Calculated properties

Calculations on tetragonal As1 Mn1 Rb1 (P4/nmm) with r2SCAN+rVV10 shifted to the HSE06 gap yield a refractive index in the long-wavelength limit of 2.72, a clamped-ion dielectric permittivity ε(∞) of 7.37, a refractive index at 589 nm of 3.29, a long-wavelength refractive-index anisotropy of 0.218, a double refraction for 589 nm light of 0.391 and a direct absorption edge (α = 1 μm⁻¹) of 1.78 eV.

Calculations on hexagonal Ag1 Eu1 P1 (P6_3/mmc) with r2SCAN meta-GGA yield an Im ε_inter at ħω = 3 eV of 16 and an Im ε_inter at ħω = 5 eV of 8.2.

Calculations on monoclinic Ga2 In2 Sn1 (C2/m) with r2SCAN meta-GGA yield a n(Ga 4p) per atom summed over filled states of 1.8, an occupied Ga 4p band centre relative to E_F of -3.93 eV, a n(Sn 5s) per atom summed over filled states of 1.6, an occupied Sn 5s band centre relative to E_F of -6.53 eV, a n(Sn 5p) per atom summed over filled states of 2.3 and an occupied Sn 5p band centre relative to E_F of -3.12 eV.

With r2SCAN+rVV10, we obtain for C8H12S2 (Cmce) a conduction-band effective mass of 1.20 m_0.

With r2SCAN meta-GGA, we obtain for the 193Ir Mössbauer spectrum of hexagonal Ir1 La1 Pt1 (P-6m2) an Ir Mössbauer isomer shift with respect to iridium metal of 1.74 mm/s.

Calculations on SrIrGe2Si (I4mm) with r2SCAN meta-GGA yield an average net Bader charge per Sr atom of 1.39 e, an average net Bader charge per Ir atom of -1.48 e, an average net Bader charge per Ge atom of -0.02 e and an average net Bader charge per Si atom of 0.13 e.

With r2SCAN+rVV10, we obtain for monoclinic S4 Sc1 Ta1 (C2/m) a computed band-gap energy of 0.24 eV.

Calculations on C13H16Ru (P-1) with r2SCAN+rVV10 yield a K/G of 1.97, a longitudinal sound velocity of 3.46 km s⁻¹, a transverse acoustic velocity of 1.91 km s⁻¹, a mean sound speed of 2.12 km s⁻¹, a Debye characteristic temperature of 314 K and a lower limit of lattice thermal conductivity of 1.0 W/m-K.

Calculations on hexagonal Br1 K3 Mo2 O7 (P6_3/mmc) with r2SCAN+SOC yield a hole-band spin splitting of 0.00 meV, a valence-band spin-splitting coefficient α of 0.00 eV Å, a magnitude of the conduction-band spin splitting of 0.00 meV and a linear spin-splitting coefficient of the conduction band of 0.00 eV Å.

Calculations on Pd3Au2Sb (Cmmm) with r2SCAN meta-GGA yield a stiffness matrix element C44 of 51.2 GPa, a stiffness matrix element C55 of 44.8 GPa and a stiffness matrix element C66 of 15.9 GPa.

With r2SCAN+rVV10, we obtain for tetragonal Au1 Ca8 Sb5 (I-4) an average net Bader charge per Ca atom of 1.39 e, an average net Bader charge per Au atom of -1.17 e and an average net Bader charge per Sb atom of -1.99 e.

With r2SCAN meta-GGA, we obtain for hexagonal Re1 Si1 Zr1 (P-62m) a mean imaginary dielectric constant ε₂ due to interband transitions at wavelengths of 800 to 2500 nm of 14.